First-principles data

Calculations on Pd₆Al₂Ge (P4₂/mnm, no. 136) with r²SCAN yield a Pd 4d PDOS at EF (states/eV/Pd atom) of 0.30, an Al 3p PDOS at EF (states/eV/Al atom) of 0.38, a Ge 4s PDOS at EF (states/eV/Ge atom) of 0.13 and a Ge 4p PDOS at EF (states/eV/Ge atom) of 0.41.